We ran r2SCAN-D4//ωB97X-D3(BJ) on the gas-phase dissociative ionization e⁻ + ZrCl(NMe2) → ZrCl⁺ + NMe2 + 2 e⁻ (remark: not checked against measurements; a ground state's spin is unsure) and found that its thermodynamic threshold (T = 0 K) is 10.50 eV.
We ran ωB97M-V//ωB97X-D3(BJ) on the gas-phase DEA reaction e⁻ + WI → W⁻ + I (remark: not checked against measurements; includes a large, rough spin-orbit shift) and found that its thermodynamic threshold (T = 0 K) is 1.81 eV.
We ran HSE06-D3(BJ)//r2SCAN+rVV10 on MoO2Cl2 adsorbed on a full inhibitor layer of 1-octanethiol (bound by OctSH + OH* → C8H17S* + H2O; 4.5 per nm²), less one molecule per cell, on amorphous Al₂O₃ surface with an OH density of 7.2 nm⁻² (slab cell with a surface area of 1.11 nm²) (remark: not checked against measurements; includes a rearrangement of the surface; one patch of a glass that a learned potential made; the slab has a lower form) and found that its energy change on adsorption of the intact molecule (negative if bound) is -1.33 eV.
When a Ga atom (bonded to 4 O; 3.20 Å from the defect) at an O vacancy (charge 0; the missing O was bonded to 1 In, 2 Ga and 1 Zn; nearest metals Ga at 1.7 Å, Ga at 1.7 Å, Zn at 1.8 Å, In at 2.7 Å and Ga at 3.2 Å) in a-InGaZnO (In:Ga:Zn = 1:3:6) is calculated with LAK on r2SCAN geometries (remark: such values missed their lab check; a learned potential made the glass), the NQCC C_Q for Ga-71 is 8.4 MHz.
We ran DFT (PBEsol) on CaTiO₃ perovskite ((001)-oriented Pm film, misfit strain um = -1%, pseudocubic lattice vectors ordered a ≤ b) (remark: the same calculation in PBEsol on the r2SCAN+rVV10 structure missed its lab check) and found that its clamped-ion permittivity ε∞,a is 6.24, its clamped-ion permittivity along the b axis is 6.23 and its high-frequency dielectric constant along c is 6.05.
We ran ωB97M-V//ωB97X-D3(BJ) on the gas-phase ion-pair formation e⁻ + n-C3F7OCF=CF2 → CF3CF2CFOCFCF2⁺ + F⁻ + e⁻ (parent molecule: perfluoro(propyl vinyl ether)) (remark: not checked against measurements) and found that its thermodynamic threshold (T = 0 K) is 9.90 eV.
When the band of the rock of SiH3 bonded to N (mixed with the skeletal bend at Si bonded to four N; the higher in wavenumber of 2 such; one mode per cell) at the reacting site after the step N-H* + SiH3(NiPr2) → N-SiH3* + HNiPr2 on (0001) surface of β-Si₃N₄ bearing 6.0 NH₂ and 6.0 NH per square nanometer (A_cell = 1.5 nm²) is calculated with r2SCAN+rVV10 (remark: not checked against measurements; the product may have lower forms), the IR intensity per cell with the field normal to the surface is 13 km/mol.
We ran r2SCAN ΔSCF on r2SCAN+rVV10 geometries on a C atom (in C2H4O; bonded to 3 H and C, and to W of the surface) of reacted acetic acid (split into C2H4O (on W) and O (on W)) on bare W(110) slab (adsorbed at an areal density of 0.88/nm²) (remark: its lab check passed, but had no case like this; other products may be lower) and found that its carbon 1s electron binding energy below the Fermi level after calibration against a single experimental peak is 284.85 eV.
We ran DFT (r2SCAN) on interstitial O in amorphous In-Zn-O with an In/Zn atomic ratio of 5/1 (where at net charge 0 the defect is a peroxide dumbbell, its two O ends bound to In at 2.12/2.19 Å and 2.18/2.42 Å respectively) (remark: a learned potential made the glass; not checked against measurements, and a related check on crystals missed; a single hole may be bound too weakly; one site in one model) and found that its (0/-1) level's depth below the conduction band minimum is -0.06 eV, its (-1/-2) level's depth below the conduction band minimum is 0.46 eV, its (0/-1) level relative to the valence band maximum is 1.01 eV and its (-1/-2) level relative to the valence band maximum is 0.50 eV.
When a Zn atom (neighbours O at 2.06, 2.07, 2.07, 2.11 and 2.23 Å; nearest metal Zn at 2.81 Å; 4.23 Å from the defect) at an O vacancy (charge +1; the missing O was bonded to 3 In; nearest metals In at 2.0 Å, In at 2.0 Å, In at 2.2 Å, Zn at 3.2 Å and Zn at 3.2 Å) in a-In-Zn-O (cation ratio In:Zn = 1:5) is calculated with LAK on r2SCAN geometries (remark: a learned potential made the glass; it may ionize in a larger cell; this form is never the stable one in HSE06), the s-orbital spin population in the atom's PAW sphere is 0.002 electrons, the p-electron spin moment of the atom within its PAW sphere is 0.002 electrons and the d contribution to the atomic spin moment inside the PAW sphere is 0.002 electrons.
When a Sb substitutional on Ga (Sb_Ga) in alpha-GaN (q = +2, w/o free-carrier scattering, directional avg.) is calculated with PBEsol (partly with r2SCAN force constants) + T-matrix and Boltzmann transport (remark: the same calculation in r2SCAN missed its lab check on dopants that give free carriers; the defect's scattering is probably a little low), the phonon thermal conductivity at 300 K and a defect density of 1 × 10¹⁷ cm⁻³ is 224 W/(m K), the lattice thermal conductivity at 300 K for a defect concentration of 1 × 10¹⁸ cm⁻³ is 223 W/(m K), the 300 K lattice thermal conductivity at a defect density of 1E19 cm-3 is 208 W/(m K), the lattice thermal conductivity at 300 K for a defect concentration of 1 × 10²⁰ cm⁻³ is 142 W/(m K) and the κL at 300 K with 1 × 10²¹ defects/cm³ is 59.6 W/(m K).
We ran LAK on r2SCAN geometries on an O atom (bonded to 2 In and 1 Ga; 2.61 Å from the defect) at interstitial H (charge +1; as a hydroxyl; nearest metals Ga at 2.3 Å, Ga at 2.5 Å, In at 2.7 Å, In at 3.1 Å and In at 3.3 Å) in a-In-Ga-O (cation ratio In:Ga = 2:1) (remark: such values missed their lab check; a learned potential made the glass; includes a lasting rearrangement of the glass) and found that its ¹⁷O QCC (C_Q) is 3.49 MHz.